First-principles data

MVS run on Zr5Pb3As (P6_3/mcm, #193) finished: electronic density of states near the Fermi level (within about 0.4 eV) = 0.459 states/eV per atom